First-principles data

NiFe2(PO4)2 (space group #14), at 600 K
functional: r2SCAN+U
lattice thermal conductivity κL in the a direction: 2.9 W/mK
κL,b: 3.8 W/mK
lattice thermal conductivity along the c axis: 2.8 W/mK